We ran PET-OMat-S+D3(BJ) (machine-learned potential) on a neutral B vacancy (site 3 of 5) in orthorhombic B6CLi (Amm2, No. 38) (64-atom simulation cell, with respect to the elemental phases) and found that its defect formation energy is 4.51 eV.